SiMe3Cl adsorbed on InP(100)-(2×2), ending in P dimers with one H each, molecularly adsorbed at 0.72 per nm² by r²SCAN+rVV10 => shortest nonbonded distance from adsorbate Cl to surface In 3.48 Å, largest change in Si-Cl bond length on adsorption 0.026 Å